Calculated properties

r2SCAN run on PdTeSe in P21/m finished: electrons per atom (filled shells, Se 4p) = 4.4, band centre from the Fermi level (filled shells, Se 4p) = -3.32 eV
r2SCAN run on Cu3Mn3Se8 in R-3m finished: electrons per atom (filled shells, Cu 3d) = 9.6, band centre from the Fermi level (filled shells, Cu 3d) = -2.74 eV, electrons per atom (filled shells, Mn 3d) = 5.3, band centre from the Fermi level (filled shells, Mn 3d) = -3.54 eV, electrons per atom (filled shells, Se 4p) = 4.7, band centre from the Fermi level (filled shells, Se 4p) = -3.39 eV
r2SCAN run on CaPt₂GaAl in I-4m2, tetragonal finished: electrons per atom (filled shells, Al 3p) = 2.1, band centre from the Fermi level (filled shells, Al 3p) = -4.07 eV
r2SCAN+U+rVV10 run on KAg2CrCl6 in R3 finished: electrons per atom (filled shells, K 3p) = 6.0, band centre from the valence band top (filled shells, K 3p) = -12.44 eV, electrons per atom (filled shells, Ag 4d) = 9.9, band centre from the valence band top (filled shells, Ag 4d) = -1.86 eV, electrons per atom (filled shells, Cr 3d) = 4.4, band centre from the valence band top (filled shells, Cr 3d) = -2.99 eV
r2SCAN+rVV10 run on IrHCl6 in C2/m finished: electrons per atom (filled shells, Ir 5d) = 6.9, band centre from the Fermi level (filled shells, Ir 5d) = -3.89 eV, electrons per atom (filled shells, H 1s) = 0.5, band centre from the Fermi level (filled shells, H 1s) = -6.60 eV, electrons per atom (filled shells, Cl 3p) = 5.2, band centre from the Fermi level (filled shells, Cl 3p) = -2.61 eV
r2SCAN run on CaBiIn₂O₆ in R3, rhombohedral finished: electrons per atom (filled shells, In 5p) = 0.7, band centre from the valence band top (filled shells, In 5p) = -3.77 eV, electrons per atom (filled shells, O 2p) = 5.0, band centre from the valence band top (filled shells, O 2p) = -2.78 eV
r2SCAN run on ordered SrGa₀.₇₅Al₀.₂₅ in Pmm2, orthorhombic finished: electrons per atom (filled shells, Ga 4s) = 1.4, band centre from the Fermi level (filled shells, Ga 4s) = -5.86 eV, electrons per atom (filled shells, Ga 4p) = 2.9, band centre from the Fermi level (filled shells, Ga 4p) = -1.42 eV, electrons per atom (filled shells, Al 3p) = 2.8, band centre from the Fermi level (filled shells, Al 3p) = -1.40 eV
r2SCAN run on YScIr₂ in Cmmm, orthorhombic finished: electrons per atom (filled shells, Y 4d) = 2.3, band centre from the Fermi level (filled shells, Y 4d) = -3.18 eV, electrons per atom (filled shells, Sc 3d) = 1.8, band centre from the Fermi level (filled shells, Sc 3d) = -2.74 eV, electrons per atom (filled shells, Ir 5d) = 8.1, band centre from the Fermi level (filled shells, Ir 5d) = -2.82 eV
r2SCAN+rVV10 run on Gd2PCl2 in P-3m1 finished: electrons per atom (filled shells, Cl 3p) = 5.4, band centre from the Fermi level (filled shells, Cl 3p) = -5.62 eV
r2SCAN run on Rb₆CdF₈ in Fm-3m, cubic finished: electrons per atom (filled shells, Rb 4p) = 6.0, band centre from the valence band top (filled shells, Rb 4p) = -7.66 eV, electrons per atom (filled shells, Cd 4d) = 10, band centre from the valence band top (filled shells, Cd 4d) = -4.61 eV, electrons per atom (filled shells, F 2p) = 5.8, band centre from the valence band top (filled shells, F 2p) = -0.86 eV
r2SCAN+rVV10 run on Tl2ThSnS4 in P2/m finished: electrons per atom (filled shells, Tl 6s) = 1.9, band centre from the valence band top (filled shells, Tl 6s) = -4.95 eV, electrons per atom (filled shells, Tl 6p) = 0.9, electrons per atom (filled shells, Th 6d) = 2.3, electrons per atom (filled shells, Th 5f) = 0.6, band centre from the valence band top (filled shells, Th 5f) = -2.32 eV
r2SCAN run on Hf₃Pd₂Al₄ in C2/m, monoclinic finished: electrons per atom (filled shells, Hf 5d) = 3.1, band centre from the Fermi level (filled shells, Hf 5d) = -2.29 eV, electrons per atom (filled shells, Pd 4d) = 9.2, band centre from the Fermi level (filled shells, Pd 4d) = -3.95 eV, electrons per atom (filled shells, Al 3p) = 2.3, band centre from the Fermi level (filled shells, Al 3p) = -3.12 eV
r2SCAN run on Fe6NiPt5 in Immm finished: electrons per atom (filled shells, Fe 3d) = 6.5, band centre from the Fermi level (filled shells, Fe 3d) = -3.23 eV, electrons per atom (filled shells, Ni 3d) = 8.8, band centre from the Fermi level (filled shells, Ni 3d) = -2.09 eV, electrons per atom (filled shells, Pt 5d) = 9.0, band centre from the Fermi level (filled shells, Pt 5d) = -3.84 eV
r2SCAN run on scrutinyite (lead dioxide) finished: electrons per atom (filled shells, Pb 6s) = 0.9, band centre from the Fermi level (filled shells, Pb 6s) = -6.65 eV, electrons per atom (filled shells, Pb 6p) = 0.9, band centre from the Fermi level (filled shells, Pb 6p) = -2.93 eV, electrons per atom (filled shells, O 2p) = 4.9, band centre from the Fermi level (filled shells, O 2p) = -1.66 eV
r2SCAN run on Ca₂Pd₄CuAs₃ in P-4m2, tetragonal finished: electrons per atom (filled shells, As 4p) = 3.9, band centre from the Fermi level (filled shells, As 4p) = -3.79 eV
r2SCAN run on Nb₈Ir in Fmmm, orthorhombic finished: electrons per atom (filled shells, Nb 4d) = 4.2, band centre from the Fermi level (filled shells, Nb 4d) = -1.86 eV, electrons per atom (filled shells, Ir 5d) = 7.7, band centre from the Fermi level (filled shells, Ir 5d) = -3.60 eV
r2SCAN run on Zr₂Ga in P-62m, hexagonal finished: electrons per atom (filled shells, Zr 4d) = 3.0, band centre from the Fermi level (filled shells, Zr 4d) = -1.25 eV, electrons per atom (filled shells, Ga 4s) = 1.2, band centre from the Fermi level (filled shells, Ga 4s) = -6.38 eV, electrons per atom (filled shells, Ga 4p) = 2.5, band centre from the Fermi level (filled shells, Ga 4p) = -1.80 eV
r2SCAN+rVV10 run on Mo₃Te₄Se₂ in P3m1, trigonal finished: electrons per atom (filled shells, Mo 4d) = 5.4, band centre from the valence band top (filled shells, Mo 4d) = -2.54 eV, electrons per atom (filled shells, Te 5s) = 1.8, band centre from the valence band top (filled shells, Te 5s) = -11.27 eV, electrons per atom (filled shells, Te 5p) = 4.1, band centre from the valence band top (filled shells, Te 5p) = -3.07 eV
r2SCAN run on rubidium phosphate in Pnma, orthorhombic finished: electrons per atom (filled shells, Rb 4p) = 6.0, band centre from the valence band top (filled shells, Rb 4p) = -9.48 eV, electrons per atom (filled shells, P 3p) = 1.1, band centre from the valence band top (filled shells, P 3p) = -4.19 eV, electrons per atom (filled shells, O 2p) = 5.2, band centre from the valence band top (filled shells, O 2p) = -1.93 eV
r2SCAN+U run on FeTiRuO₆ in P-31c, trigonal finished: electrons per atom (filled shells, Fe 3d) = 5.6, band centre from the valence band top (filled shells, Fe 3d) = -6.38 eV, electrons per atom (filled shells, Ti 3d) = 1.9, band centre from the valence band top (filled shells, Ti 3d) = -3.99 eV, electrons per atom (filled shells, Ru 4d) = 5.6, band centre from the valence band top (filled shells, Ru 4d) = -4.42 eV
r2SCAN+U run on Ba3CaLa2Cu6O13 in Cm finished: electrons per atom (filled shells, Ba 5p) = 5.9, band centre from the valence band top (filled shells, Ba 5p) = -11.17 eV, electrons per atom (filled shells, La 5d) = 1.2, band centre from the valence band top (filled shells, La 5d) = -3.01 eV, electrons per atom (filled shells, La 4f) = 0.3, band centre from the valence band top (filled shells, La 4f) = -1.79 eV
r2SCAN run on TiWCr₄ in F-43m, cubic finished: electrons per atom (filled shells, Ti 3d) = 2.8, band centre from the Fermi level (filled shells, Ti 3d) = -2.07 eV, electrons per atom (filled shells, W 5d) = 4.9, band centre from the Fermi level (filled shells, W 5d) = -2.64 eV, electrons per atom (filled shells, Cr 3d) = 5.2, band centre from the Fermi level (filled shells, Cr 3d) = -2.30 eV
r2SCAN run on SrAg₃In in Cm, monoclinic finished: electrons per atom (filled shells, Ag 4d) = 9.9, band centre from the Fermi level (filled shells, Ag 4d) = -4.96 eV, electrons per atom (filled shells, In 5s) = 1.5, band centre from the Fermi level (filled shells, In 5s) = -5.60 eV, electrons per atom (filled shells, In 5p) = 2.8, band centre from the Fermi level (filled shells, In 5p) = -2.10 eV
r2SCAN+rVV10 run on KTa₂Cl₁₁ in P-1, triclinic finished: electrons per atom (filled shells, K 3p) = 6.0, band centre from the valence band top (filled shells, K 3p) = -11.54 eV, electrons per atom (filled shells, Ta 5d) = 3.3, electrons per atom (filled shells, Cl 3p) = 5.3, band centre from the valence band top (filled shells, Cl 3p) = -1.74 eV
r2SCAN run on Sr2Ag4ZnIn3 in P-4m2 finished: electrons per atom (filled shells, Ag 4d) = 9.8, band centre from the Fermi level (filled shells, Ag 4d) = -5.09 eV, electrons per atom (filled shells, Zn 3d) = 10, band centre from the Fermi level (filled shells, Zn 3d) = -7.42 eV, electrons per atom (filled shells, In 5s) = 1.5, band centre from the Fermi level (filled shells, In 5s) = -5.56 eV
r2SCAN run on Zr2Cu3Zn in P63/mmc finished: electrons per atom (filled shells, Zr 4d) = 3.3, band centre from the Fermi level (filled shells, Zr 4d) = -1.74 eV, electrons per atom (filled shells, Cu 3d) = 9.7, band centre from the Fermi level (filled shells, Cu 3d) = -3.17 eV, electrons per atom (filled shells, Zn 3d) = 9.9, band centre from the Fermi level (filled shells, Zn 3d) = -7.23 eV
r2SCAN+U run on LiAc₂CoO₆ in I4/mmm, tetragonal finished: electrons per atom (filled shells, Co 3d) = 6.7, band centre from the valence band top (filled shells, Co 3d) = -4.73 eV, electrons per atom (filled shells, Ac 6d) = 1.0, band centre from the valence band top (filled shells, Ac 6d) = -2.41 eV, electrons per atom (filled shells, Ac 5f) = 0.4, band centre from the valence band top (filled shells, Ac 5f) = -2.09 eV
r2SCAN+rVV10 run on Sc₄BiSbTe₂ in P2/m, monoclinic finished: electrons per atom (filled shells, Sb 5s) = 1.6, band centre from the Fermi level (filled shells, Sb 5s) = -10.13 eV, electrons per atom (filled shells, Sb 5p) = 4.0, band centre from the Fermi level (filled shells, Sb 5p) = -3.21 eV, electrons per atom (filled shells, Te 5s) = 1.7, band centre from the Fermi level (filled shells, Te 5s) = -12.77 eV
r2SCAN run on CaCu₂ZnGa in Imm2, orthorhombic finished: electrons per atom (filled shells, Ga 4p) = 3.2, band centre from the Fermi level (filled shells, Ga 4p) = -2.54 eV
r2SCAN run on Ca₂Mn₇P₄ in Pmn2₁, orthorhombic finished: electrons per atom (filled shells, Mn 3d) = 5.7, band centre from the Fermi level (filled shells, Mn 3d) = -3.04 eV, electrons per atom (filled shells, P 3p) = 4.3, band centre from the Fermi level (filled shells, P 3p) = -4.40 eV
r2SCAN run on La₃Pt₈Al in R3m, rhombohedral finished: electrons per atom (filled shells, Al 3p) = 1.8, band centre from the Fermi level (filled shells, Al 3p) = -3.51 eV
r2SCAN run on Sr2Ti7O16 in R-3 finished: electrons per atom (filled shells, Ti 3d) = 1.9, band centre from the valence band top (filled shells, Ti 3d) = -3.06 eV, electrons per atom (filled shells, O 2p) = 4.9, band centre from the valence band top (filled shells, O 2p) = -2.31 eV